When the C_{Si}–H_{i} center in diamond cubic Si (q = -1, C3v) is calculated with r2SCAN, the C-H bond distance at the defect in the 64-site cell with one k-point is 1.142 Å and the net spin magnetic moment is 0 μ_B.